Formula & System & Theory & Remark & Arrhenius activation energy E$_{a}$ with the adsorbed state as initial state, T = 250 °C [eV] & log10 of the first-order rate constant for reaction of the adsorbed species, in s⁻¹, at 250 °C & log10 of the rate constant of the reverse reaction in s⁻¹ at 250 °C & log10 of the rate coefficient for desorption of the gaseous product in s⁻¹ at 250 °C & log10 of the reactive uptake coefficient at 250 °C \\
\hline
a-HfO$_{2}$ slab with 6.7 surface OH per nm² & reaction O-H* + ZnEt2 → O-ZnEt* + C2H6 (ZnEt2 = diethylzinc) at a full inhibitor layer of (dimethylamino)trimethylsilane (bound by SiMe3(NMe2) + H* → SiC3H9* + C2H7N; 2.5 per nm²), 1.19 nm² periodic slab, gas held at 10 Pa & transition-state theory on optB88-vdW//r2SCAN+rVV10 & not checked against measurements; one patch of a glass that a learned potential made; with estimated vibrations & 0.57 & 5.6 & -5.1 & 12.9 & -5.7 \\